Simulation summary

DFT-r2SCAN gives Li2Au2GaGe in P-6m2 an Au 5d partial density of states at the Fermi level per eV per Au atom of 0.084, a Ga 4s partial density of states at the Fermi level per eV per Ga atom of 0.077, a Ga 4p partial density of states at the Fermi level per eV per Ga atom of 0.51, a Ge 4s partial density of states at the Fermi level per eV per Ge atom of 0.056 and a Ge 4p partial density of states at the Fermi level per eV per Ge atom of 0.40.
DFT-r2SCAN predicts that CoGeZr in P-62m, no. 189 has a Zr 4d partial density of states at the Fermi level per eV per Zr atom of 0.33, a Co 3d partial density of states at the Fermi level per eV per Co atom of 0.56, a Ge 4s partial density of states at the Fermi level per eV per Ge atom of 0.020 and a Ge 4p partial density of states at the Fermi level per eV per Ge atom of 0.14.
DFT-r2SCAN gives TiNiIrZn in F-43m a Ti 3d partial density of states at the Fermi level per eV per Ti atom of 0.78, a Ni 3d partial density of states at the Fermi level per eV per Ni atom of 0.92, an Ir 5d partial density of states at the Fermi level per eV per Ir atom of 0.45 and a Zn 3d partial density of states at the Fermi level per eV per Zn atom of 0.013.
DFT-r2SCAN predicts that Y4MnGa12 in Im-3m has an Y 4d partial density of states at the Fermi level per eV per Y atom of 0.32, a Mn 3d partial density of states at the Fermi level per eV per Mn atom of 0.42, a Ga 4s partial density of states at the Fermi level per eV per Ga atom of 0.054 and a Ga 4p partial density of states at the Fermi level per eV per Ga atom of 0.16.